[transition-state theory on rev-vdW-DF2//r2SCAN+rVV10 (no better than guessing on published processes)] Si(110), with one H on each top Si atom versus amorphous SiO2 with 4.1 OH per nm², initial uptake of B2H6 with no inhibitor, precursor supplied at 10 Pa (remark: this method missed its lab check on sticking probabilities; first steps on ideal surfaces, not a film's selectivity; one patch of a glass that a learned potential made; the slab has a lower form; this approach missed its lab check on selectivity; uptake on H-terminated Si(110) may be too low): log10 of the uptake rate on H-terminated Si(110) over that on SiO2 (400 °C) = -5.8, log10 of the uptake rate on H-terminated Si(110) over that on SiO2 (500 °C) = -4.9, log10 of the uptake rate on H-terminated Si(110) over that on SiO2 (600 °C) = -4.2